First-principles data

| Crystal | Symmetry | Case | Functional | Remark | Result |
|---|---|---|---|---|---|
| Mg4GeSe5 | I4/m | (001) in-plane biaxial strain of +0.5% | DFT (r2SCAN) | without LO-TO splitting | highest zone-center phonon frequency 227 cm⁻¹ |
| ScAl4N5 | I-4m2 | - | r2SCAN+rVV10 | doubtful: it includes the strain energy of another functional's geometry | formation energy -1.70 eV per atom |
| Ag3Ti | P63/mmc | - | AM05 | - | volume 16.6 Å³ per atom |
| Al2CuPtAg2 | C2 | - | PET-OMat-S (machine-learned potential) | - | lowest optical phonon at the zone centre (negative if imaginary) 35.91 cm⁻¹ |